rhombohedral RbSc$_4$TaB$_8$O$_2$ in R$\bar{3}$m by r2SCAN+rVV10 -> ΔE$_f$ -1.4 eV per atom
tetragonal EuRhAsF in P4/nmm by DFT (r2SCAN) -> ΔE$_f$ -2.2 eV per atom
triclinic Sr$_{16}$Bi$_7$PtSc$_7$SnO$_{48}$ in P$\bar{1}$ by r2SCANh -> ΔE$_f$ -2.6 eV per atom
tetragonal ZrGaAlGe in I$\bar{4}$m2 by DFT (r2SCAN) -> ΔE$_f$ -0.5 eV per atom
Ag2HgSiO4 in I-4 by DFT (r2SCAN) -> ΔE$_f$ -1.2 eV per atom
Mg3ZnO4 in I4/mmm by hybrid DFT (HSE06) -> ΔE$_f$ -2.5 eV per atom
tetragonal barium yttrium tantalate (Ba$_2$YTaO$_6$) in I4/m by DFT (r2SCAN) -> ΔE$_f$ -3.5 eV per atom
Hf16N in P-3m1, no spin by DFT (r2SCAN) -> ΔE$_f$ -0.3 eV per atom
monoclinic InTaO$_3$ in C2/m by DFT (r2SCAN) -> ΔE$_f$ -2.4 eV per atom
orthorhombic Al$_3$SbAs$_2$ in Imm2 by r2SCAN+rVV10 -> ΔE$_f$ -0.5 eV per atom
WTeS in P63mc by DFT (r2SCAN) -> ΔE$_f$ -0.4 eV per atom
orthorhombic Ti$_2$Si in Immm by DFT (r2SCAN) -> ΔE$_f$ -0.5 eV per atom
monoclinic CaMg$_2$F$_6$ in C2/m by r2SCAN0 -> ΔE$_f$ -4.0 eV per atom
tetragonal cadmium diphosphide by r2SCAN+rVV10 -> ΔE$_f$ -0.2 eV per atom
Al3SbTe2Se in Cmc21 by r2SCAN+rVV10 -> ΔE$_f$ -0.5 eV per atom
orthorhombic CsLiMg$_2$O$_3$ in Ama2 by DFT (r2SCAN) -> ΔE$_f$ -2.3 eV per atom
trigonal Ti$_2$V$_4$C$_5$ in P3$_1$12 by DFT (r2SCAN) -> ΔE$_f$ -0.8 eV per atom
rhombohedral neodymium iridate (Nd$_2$Ir$_2$O$_7$) in R$\bar{3}$ by DFT (r2SCAN) -> ΔE$_f$ -2.1 eV per atom
tetragonal W$_4$Rh in P4/mmm, spin polarization neglected by DFT (r2SCAN) -> ΔE$_f$ 0.2 eV per atom
tetragonal K$_2$BiPaO$_6$ in P4/mmm by DFT (r2SCAN) -> ΔE$_f$ -2.3 eV per atom
tetragonal Mn$_6$C$_3$Sb$_2$ in P4$_2$/m by DFT (r2SCAN) -> ΔE$_f$ 0.0 eV per atom
Ac2AsSe in P4/mmm by DFT (r2SCAN) -> ΔE$_f$ -2.0 eV per atom
La2Rh2In in P4/mbm by DFT (r2SCAN) -> ΔE$_f$ -0.8 eV per atom
monoclinic In$_2$TeSe$_4$ in C2/m by r2SCAN+rVV10 -> ΔE$_f$ -0.5 eV per atom
tetragonal Hf$_2$GeSiO$_8$ in I$\bar{4}$ by DFT (r2SCAN) -> ΔE$_f$ -3.1 eV per atom
monoclinic Cs$_2$Hf$_2$Te$_5$ in C2/m by r2SCAN+rVV10 -> ΔE$_f$ -1.1 eV per atom
Mg3N2 in R-3 by DFT (r2SCAN) -> ΔE$_f$ -0.7 eV per atom [experiment: Mg3N2 (cubic, Ia-3): formation enthalpy -461 kJ/mol, or -0.956 eV/atom]
monoclinic Sc$_6$(CN$_2$)$_3$N$_4$ in C2/m by DFT (r2SCAN) -> ΔE$_f$ -1.3 eV per atom
hexagonal Ni$_2$Sn in P6$_3$/mmc by DFT (PBEsol) -> ΔE$_f$ -0.2 eV per atom
trigonal RbSc$_2$SnO$_2$ in P$\bar{3}$m1 by DFT (r2SCAN) -> ΔE$_f$ -2.1 eV per atom
monoclinic Y$_2$MgZrO$_6$ in P2$_1$/c by DFT (r2SCAN) -> ΔE$_f$ -3.6 eV per atom
trigonal Sc$_{10}$Mg$_5$B$_{12}$F$_3$ in P31m by DFT (r2SCAN) -> ΔE$_f$ -1.1 eV per atom